We ran r²SCAN+rVV10 on a free-standing (100) film of 12 cation layers cut from monoclinic (P21/c) ZrO2 (bare) (remark: not checked against measurements) and found that its tensile surface stress along the 5.23 Å in-plane lattice vector (compression negative) is 0.66 N/m, its surface stress ⊥ 5.23 Å cell edge (+ tensile, − compressive) is -0.63 N/m and its magnitude of the shear component of the surface stress along the 5.23 Å axis is 0.00 N/m.